| Crystal | Case | Method | Remark | Result |
|---|---|---|---|---|
| a 3-atom Mo cluster on α-cristobalite SiO2(101) with 4.9 NH2 per nm² | - | r2SCAN+rVV10 | the surface is metastable, as it has a lower form; this method missed its lab check; reactions weren't searched for, so a lower one may exist | energy of a form that breaks surface bonds, relative to the lowest intact form -1.38 eV |
| BF3 adsorbed on amorphous HfO2 with 6.7 OH per nm² | coverage 0.84 per nm², intact | ωB97M-V//r2SCAN+rVV10 | not checked against measurements; one small patch, and a learned potential made the glass; a bond of the surface opens | adsorption energy (negative if bound) -1.93 eV |
| bare Cu(111) | reaction [C6H5N]H* + Hf(NO3)4 → [C6H5N]Hf(NO3)3* + HNO3 at a full inhibitor layer of aniline (bound by aniline → C6H6N* + ½ H2; 5.4 per nm²), 1.48 nm² cell | r2SCAN+rVV10 | not checked against measurements; a lower path may exist; from a constrained structure, not a true saddle | transition-state energy (relative to the separated reactants) 7.24 eV; activation barrier (from the adsorbed state) 7.73 eV |
| dissociation of adsorbed CH3CH(CH)CH3 into adsorbed CH3CH(C)CH3 and H on the Al/Ni-terminated NiAl(110) surface | - | harmonic transition-state theory on RPBE//rev-vdW-DF2 | - | log10 of the forward rate constant in s⁻¹ (200 °C) 9.8; log10 of the forward rate constant in s⁻¹ (300 °C) 10.4; log10 of the forward rate constant in s⁻¹ (400 °C) 10.9; log10 of the backward rate constant in s⁻¹ (300 °C, per site at unit coverages) 7.6 |
| N on O's site in amorphous In2O3 | charge 0, with N bonded to In at 2.11 Å, In at 2.22 Å, In at 2.23 Å, In at 2.27 Å | r²SCAN | a learned potential made the glass | Bader charge of that N -1.22 e |
| SiClCH3* → SiCH3* + Cl* on Mo(110) | - | harmonic transition-state theory on rev-vdW-DF2 | this method missed its lab check on barriers; the saddle is mainly another motion than the bond's breaking | log10 of the forward rate constant in s⁻¹ (200 °C) 12.6; log10 of the forward rate constant in s⁻¹ (300 °C) 12.6; log10 of the forward rate constant in s⁻¹ (400 °C) 12.6; log10 of the backward rate constant in s⁻¹ (300 °C, per site at unit coverages) -2.1 |
| clean GaAs(110) | reaction SiH4(g) → SiH3* + H* (dissociative adsorption; SiH3 goes to the As atom and H to the Ga atom) at two bonded surface atoms (bare Ga and bare As), 1.35 nm² cell | r2SCAN+rVV10 | - | zero-point correction to the activation barrier (from the adsorbed state) -0.03 eV; zero-point correction to the transition-state energy (relative to the separated reactants) 0.01 eV; zero-point correction to the adsorption energy before reaction 0.04 eV; zero-point correction to the reaction energy (from the separated reactants to the product) 0.02 eV |
| bare Ru(0001) | (cyclopentadienyl)tris(dimethylamido)hafnium adsorbed on a full inhibitor layer of methanesulfonic acid (bound by MeSO3H → CH3SO3* + ½ H2; 5.7 per nm²), less one molecule per cell,, 1.57 nm² cell | optB88-vdW//r2SCAN+rVV10 | not checked against measurements | molecular adsorption energy (negative if bound) -0.87 eV |